Simulation summary

## α-quartz GeO$_{2}$, Al$_\text{Ge}$–P$_\text{Ge}$, charge 0, C1 symmetry, local vibrational mode: the 3rd highest of 12, mainly a stretch of O-P
RPBE at r2SCAN's lattice results
remark: its lab check passed, but had no case like this
harmonic frequency ω: 994 cm⁻¹

## InAs (110) surface, otherwise clean, reaction AsH2C(CH3)3(g) + CH3* → AsHC(CH3)3* + CH4(g) (exchange with a surface group; the molecule's H atom bonds to the surface group's C atom, and the rest of the molecule stays on the surface) at a surface In atom, a neighbouring As bears H, 1.57 nm² cell
r2SCAN+rVV10 results
Bader partial charge of the reacting indium atom at the transition state: 0.94 e
Bader partial charge of the reacting carbon atom at the transition state: -0.42 e
Bader partial charge of the reacting arsenic atom at the transition state: 0.31 e
Bader partial charge of the reacting hydrogen atom at the transition state: 0.14 e

## a-In-Zn-O (cation ratio In:Zn = 1:5), O atom (neighbours Zn at 1.90 Å (which has 4 O), Zn at 2.06 Å (4 O), In at 2.15 Å (3 O), In at 2.42 Å (6 O); 2.44 Å from the defect) at an O vacancy with one H 3.5 Å away (charge -1; as H on metal; the missing O was bonded to 1 In and 3 Zn; the metals nearest to the vacant site are In at 1.6 Å, Zn at 1.9 Å, Zn at 2.6 Å, Zn at 2.6 Å and Zn at 3.0 Å)
HSE06 on r2SCAN geometries results
remark: such values missed their lab check; a learned potential made the glass; metals trap two of the electrons, and in HSE06 such forms are almost never as stable as charge +1; includes a lasting rearrangement of the glass
nuclear quadrupole coupling constant C_Q of ¹⁷O: 2.44 MHz
quadrupolar asymmetry: 0.53

## fragmentation Ta(CH$_{2}$)(CH$_{3}$)(a) → Ta(CH$_{3}$)(a) + CH$_{2}$(a) on (10$\bar{1}$1)-oriented ε-TaN with nitrogen termination
harmonic transition-state theory on rev-vdW-DF2 results
remark: this method missed its lab check on barriers
200 °C forward rate constant, log10(k/s⁻¹): 6.9
300 °C forward rate constant, log10(k/s⁻¹): 8.2
400 °C forward rate constant, log10(k/s⁻¹): 9.1
log10 of the reverse rate constant in s⁻¹ at 300 °C, per site at unit coverages: 8.8

## quartz (SiO$_{2}$) (No. 154), S$_\text{O}$–Sn$_\text{Si}$, net spin 0 μB at charge 0 and 1 μB at charge -1
HISS + one-dimensional multiphonon theory with HSE06 coupling results
remark: one vibration describes it poorly; near or past the s-wave limit, so it only shows fast capture; such values missed their lab check badly, and real capture can be far faster
electron capture cross section by direct multiphonon emission at 300 K for the defect in charge state 0: 1.8e-13 cm²

## GaN(0001) with adsorbed H, reaction B(C2H5)3(g) + H* → B(C2H5)2* + C2H6(g) (exchange with a surface group; the molecule's C atom bonds to the surface group's H atom, and the rest of the molecule stays on the surface) at a surface Ga atom, H on three top atoms in four, 1.05 nm² cell
transition-state theory on rev-vdW-DF2//r2SCAN+rVV10 results
remark: not checked against measurements; a lower path may exist
log k (base 10, s⁻¹) referenced to the adsorbed state, T = 700 °C: 4.3
log k (base 10, s⁻¹) referenced to the adsorbed state, T = 900 °C: 5.7
log k (base 10, s⁻¹) referenced to the adsorbed state, T = 1100 °C: 6.7

## m-ZrO$_{2}$, C$_\text{i}$, net spin 1 μB at charge +1 and 0 μB at charge 0
r2SCAN results
remark: one charge is never the lowest (negative U); the host also self-traps holes; such barriers missed their lab check, and real ones can be far lower
height of the crossing point above the initial-state minimum in the configuration coordinate diagram, hole capture at q = 0: 0.69 eV
Marcus barrier for hole capture in charge state 0: 0.50 eV

## a-InGaZnO (In:Ga:Zn = 2:3:1), O atom (bonded to 2 In and 1 Ga; 3.89 Å from the defect) at an O vacancy holding two H (charge +2; as one H on metal and a hydroxyl; the missing O was bonded to 1 In and 2 Ga; nearest metals Ga at 1.9 Å, In at 1.9 Å, Ga at 3.1 Å, Ga at 3.2 Å and Ga at 3.6 Å)
HSE06 on r2SCAN geometries results
remark: such values missed their lab check; a learned potential made the glass; includes a lasting rearrangement of the glass
nuclear quadrupole coupling constant C_Q of ¹⁷O: 5.14 MHz

## cubic Si (No. 227), substitutional Pt on the Si site at the 90° Shockley partial dislocation, Burgers vector 1/6⟨112⟩, line along ⟨110⟩, glide plane (111), core structure: glide set, with the single-period reconstruction, one defect per 15.4 Å of line
r2SCAN results
Pt nearest-neighbour distance at the dislocation core (q = 0): 2.31 angstrom
net atomic charge of Pt at the dislocation core from Löwdin population analysis, charge state 0: 0.37 e
distance from the dislocation core center to the most stable site, q = 0: 0.9 angstrom
percentage excess in Voronoi volume, in the pristine core, at its preferred site in charge state 0: 0.0 %

## breaking of the Si-Ge bond in a cluster model of SiGe, SiF$_{3}$-Ge(GeH$_{3}$)$_{3}$, on reaction with HF in the aqueous phase, 3 further explicit waters, etchant at 1 mol/L, associative path
ωB97M-V/SMD//B3LYP-D4 results
remark: this method missed its lab check; B3LYP-D4 and ωB97M-V disagree, so the saddle may be misplaced; a lower path may exist; ωB97M-V's barriers for Ge and SiGe are far above those from measured etch rates
Gibbs free energy barrier at 25 °C (largest rise from the reactants or any preceding minimum): 72.9 kJ mol⁻¹
log10(k$_{Eyring}$/s⁻¹) per bond at 25 °C with 1 mol/L etchant: 0.0
decimal logarithm of the second-order Eyring rate coefficient per bond in dm³ mol⁻¹ s⁻¹ at 25 °C and infinite dilution: 0.0

## PbZrO3 (Pbam), interstitial As, in the growth that favours it most, with chemical potentials relative to the elements of -0.07 eV for As
r2SCAN with HSE06 band edges results
remark: a lower state may be missing; not checked against measurements
E$_{f}$(q = -2, E$_{F}$ = E$_{VBM}$): 9.75 eV
E$_{f}$(q = -3, E$_{F}$ = E$_{VBM}$): 12.07 eV
formation energy for E$_{F}$ in the middle of the band gap: 3.06 eV

## m-HfO$_{2}$, F$_\text{O}$–Y$_\text{Hf}$, charge 0, on the O site with 3 Hf at 2.04 to 2.14 Å, atom: Y with 6 O at 2.15 to 2.33 Å and 1 F at 2.24 Å, part of the defect
PBEsol ΔSCF on r2SCAN geometries results
remark: such values missed their lab check, which had only other elements
Y 3d core-level binding energy shift relative to substitutional Y on the Hf site in charge state -1: 0.54 eV